Computed values

## titanium disilicide (space group Fddd), C54 phase, lattice parameters b < a < c, loaded normal to the (100) planes, cell laterally clamped
DFT-r2SCAN results
volume change at 1.2% tensile strain: 1.2 %
volume change at 3% tensile strain: 3.0 %
volume change at 6% tensile strain: 6.0 %
volume change at 9% tensile strain: 9.0 %
volume change at 10.5% tensile strain: 10.5 %
volume change at 11.2% tensile strain: 11.2 %